Compound, Symmetry, System, Functional, Result
cubic Ca₃VSe₄, Pm3̄m, -, LDA+U, hole mass (harmonic mean over directions) 0.360 m_e; largest spin moment on one atom 3.031 μB
rhombohedral Mg₂GeSiO₆, R3, -0.5% biaxial strain parallel to (0001), PBE, hole mass (harmonic mean over directions) 2.103 m_e